First-principles data

r²SCAN run on Li4RuH6 (R-3c) (remark: without LO-TO splitting) finished: maximum zone-center phonon frequency (no LO-TO splitting) = 1846 cm-1
r²SCAN run on NaAgF4 (I4/mcm) (remark: without LO-TO splitting) finished: maximum zone-center phonon frequency (no LO-TO splitting) = 578 cm-1
r²SCAN run on LaYO2(CN2) (P3m1) (remark: without LO-TO splitting) finished: maximum zone-center phonon frequency (no LO-TO splitting) = 2110 cm-1
r²SCAN run on Ba2MgIrO6 (Fm-3m) (remark: without LO-TO splitting) finished: maximum zone-center phonon frequency (no LO-TO splitting) = 744 cm-1
r²SCAN run on Ru3Al2B2 (Cmmm) (remark: without LO-TO splitting) finished: maximum zone-center phonon frequency (no LO-TO splitting) = 799 cm-1
r²SCAN+U run on Na3Li3Cr2F12 (Ia-3d) (remark: without LO-TO splitting) finished: maximum zone-center phonon frequency (no LO-TO splitting) = 628 cm-1
r²SCAN run on Sr2NdCu2NbO8 (I4/mcm) (remark: has imaginary modes; without LO-TO splitting) finished: maximum zone-center phonon frequency (no LO-TO splitting) = 851 cm-1
r²SCAN+U run on HgV2(P2O7)2 (P-1) (remark: without LO-TO splitting) finished: maximum zone-center phonon frequency (no LO-TO splitting) = 1269 cm-1
r²SCAN+rVV10 run on RbCaScBr6 (P-31c) (remark: has imaginary modes; without LO-TO splitting) finished: maximum zone-center phonon frequency (no LO-TO splitting) = 293 cm-1
r²SCAN run on YAlO3 (R-3c) (remark: without LO-TO splitting) finished: maximum zone-center phonon frequency (no LO-TO splitting) = 780 cm-1
r²SCAN run on AgRu2(P2O7)2 (P-1) (remark: without LO-TO splitting) finished: maximum zone-center phonon frequency (no LO-TO splitting) = 1145 cm-1
r²SCAN+U run on Fe2Al9Si4O24 (C2/m) (remark: has imaginary modes; without LO-TO splitting) finished: maximum zone-center phonon frequency (no LO-TO splitting) = 1002 cm-1